{"formula": "oxygen vacancy in amorphous Ga–Zn–O (Ga:Zn = 1:5)", "case": "averaged over O sites coordinated by 4 Zn", "xc": "DFT (r2SCAN)", "remark": "a learned potential made the glass; not checked against measurements", "energy relative to the average O site (charge +2) [eV]": -0.13}
{"formula": "a-Si₃N₄ with 4.3 NH₂/nm² and 4.3 NH/nm²", "case": "HfCl4 adsorbed on a full inhibitor layer of benzotriazole (bound by benzotriazole + NH2* → C6H4N3* + NH3; 3.4 per nm²), less one molecule per cell,, 1.16 nm² periodic slab model", "xc": "r2SCAN+rVV10", "remark": "one patch of a glass that a learned potential made; the slab has a lower form", "shortest distance from the molecule's Cl to the surface's H [Å]": 2.43, "shortest distance from the molecule's Hf to the surface's N [Å]": 2.54, "shortest distance from the molecule's Hf to an inhibitor's N [Å]": 2.23, "height of the precursor's Hf above the undisturbed layer's top heavy atom [Å]": -3.3, "net Bader charge of the adsorbed molecule [e]": -0.14}
{"formula": "nickel monosilicide", "sg": "Pnma", "case": "neutral Ni vacancy", "xc": "optB86b-vdW on r2SCAN geometries", "remark": "not checked against measurements", "formation energy (against bulk Ni) [eV]": 1.93}
{"formula": "reaction TiCpCl3* + SiH3* → TiCpCl2* + SiH3Cl* on Si-terminated C54-TiSi2(111)", "xc": "r2SCAN+rVV10//rev-vdW-DF2", "remark": "this method puts whole depositions too far uphill; a pose with a barely broken bond is lower", "reaction energy (each species adsorbed separately) [eV]": 0.12}
{"formula": "4H-SiC", "sg": "P63mc", "case": "N on C's site, in its lowest form at each charge", "xc": "hybrid DFT (HSE06)", "remark": "not checked against measurements", "lowest principal value of the elastic dipole (positive if it expands the crystal) (charge +1, Fermi level at the valence band top) [eV]": -7.3, "middle principal value of the elastic dipole (positive if it expands the crystal) (charge +1, Fermi level at the valence band top) [eV]": -2.4, "highest principal value of the elastic dipole (positive if it expands the crystal) (charge +1, Fermi level at the valence band top) [eV]": -2.4}
{"formula": "Ge(100)-(2×1), with one H on each dimer atom", "case": "reaction Ge-H* + MoO2Cl2 → Ge-MoO2Cl* + HCl (ligand exchange on a hydrogen-ended surface), 1.28 nm² cell", "xc": "transition-state theory on HSE06-D3(BJ)//r2SCAN+rVV10", "remark": "not checked against measurements", "log10 of the rate of crossing the barrier in s⁻¹ (from the gas at 1 Torr, per free site, 100 °C)": -4.2, "log10 of the rate of crossing the barrier in s⁻¹ (from the gas at 1 Torr, per free site, 200 °C)": -3.1, "log10 of the rate of crossing the barrier in s⁻¹ (from the gas at 1 Torr, per free site, 300 °C)": -2.3, "log10 of the rate of crossing the barrier in s⁻¹ (from the gas at 1 Torr, per free site, 400 °C)": -1.7, "log10 of the rate constant of crossing the barrier in s⁻¹ (from the adsorbed state, 100 °C)": -0.7, "log10 of the rate constant of crossing the barrier in s⁻¹ (from the adsorbed state, 200 °C)": 2.1}
{"formula": "the gas-phase dissociation SiPhCl2 → SiPhCl + Cl", "xc": "PBE0-D3(BJ)//ωB97X-D3(BJ)", "remark": "not checked against measurements", "bond dissociation energy at 0 K [eV]": 3.41}
{"formula": "aqueous acid attack by H₃O⁺ on cluster-modeled Ga₂O₃ (Ga(OH)F(H₂O)-OGa(OH)₂(H₂O)) with hydrolytic Ga-O bond rupture", "case": "hydrolytic pathway, 1 M etchant, 3 added explicit waters", "xc": "ωB97M-V/SMD//B3LYP-D4", "remark": "this method missed its lab check; the change with temperature is unreliable; the metal has fewer neighbors than in many solids, so may react far more easily than its film; the metal may hold too few waters; ωB97M-V's barriers on metals are below measured ones; forms with a further bridge, which can be much lower, were left out", "Gibbs energy barrier at 80 °C (largest rise from the reactants or any minimum reached first) [kJ/mol]": 41.0, "log10 of the Eyring rate per bond in s⁻¹ (80 °C, 1 mol/L of etchant)": 6.8, "Gibbs energy barrier at 160 °C (largest rise from the reactants or any minimum reached first) [kJ/mol]": 60.7, "log10 of the Eyring rate per bond in s⁻¹ (160 °C, 1 mol/L of etchant)": 5.6}
{"formula": "silicon", "case": "In-Al pair (In_Si–Al_Si), charge -1, spin 1/2, about C3v symmetry, nucleus: Al with 3 Si at 2.39 to 2.40 Å and 1 In at 2.71 Å, part of the defect and with the most spin", "xc": "hybrid DFT (HSE06)", "quadrupole coupling eQVzz/h of ²⁷Al [MHz]": 13.3, "field-gradient asymmetry η": 0.00, "net spin on the atom (in its Voronoi cell) [electrons]": 0.280, "net s spin on the atom (in its PAW sphere) [electrons]": 0.006, "net p spin on the atom (in its PAW sphere) [electrons]": 0.083, "net d spin on the atom (in its PAW sphere) [electrons]": 0.005}
{"formula": "a-InGaZnO₄", "case": "Ga atom (bonded to 4 O; 3.87 Å from the defect) at an O vacancy (charge 0; the missing O was bonded to 1 In and 3 Zn; nearest metals In at 1.5 Å, Zn at 2.0 Å, Zn at 2.1 Å, Zn at 2.2 Å and Ga at 3.9 Å)", "xc": "HSE06 on r2SCAN geometries", "remark": "such values missed their lab check; a learned potential made the glass", "quadrupole coupling C_Q of ⁷¹Ga [MHz]": -9.9}
{"formula": "the reaction BF3* → BF2* + F* on Rh(211)", "xc": "harmonic transition-state theory on rev-vdW-DF2", "remark": "this method missed its lab check on barriers", "log10 of the forward rate constant in s⁻¹ (200 °C)": 4.9, "log10 of the forward rate constant in s⁻¹ (300 °C)": 6.0, "log10 of the forward rate constant in s⁻¹ (400 °C)": 6.8, "log10 of the backward rate constant in s⁻¹ (300 °C, per site at unit coverages)": 8.9, "log10 of the reaction probability per collision from the gas (300 °C)": -6.6}
{"formula": "gaseous [BMe2(vinyl)]2", "xc": "PBE0-D3(BJ)", "dipole moment [D]": 0.05, "HOMO energy [eV]": -7.73, "calculated HOMO-LUMO gap [eV]": 6.25, "zero-point energy [kJ/mol]": 629.9, "standard entropy at 298 K [J/(mol K)]": 530, "harmonic wavenumber of the strongest infrared band [cm-1]": 1332}